DFT (r2SCAN) predicts that NaFeTiS3 [P21/m, #11] has a distance to the next valence band of its spin of 0.00 eV.
r2SCAN+SOC gives cadmium(II) selenide [P63mc, #186] a r2SCAN gap with the coupling of 0.99 eV. As measured, CdSe (hexagonal (α)) has a band gap of 1.7 eV (direct).
r2SCAN+rVV10 predicts that C13H20ClN3O2 [P-1, #2] has a mean Bader charge (C) of 0.35 e, a mean Bader charge (H) of 0.13 e, a mean Bader charge (O) of -1.19 e, a mean Bader charge (N) of -1.32 e and a mean Bader charge (Cl) of -0.77 e.
DFT (r2SCAN) predicts that Cs3K2OsO6 [C2/m, #12] has a states at Fermi level with spin-orbit coupling of 0.34 per eV per atom.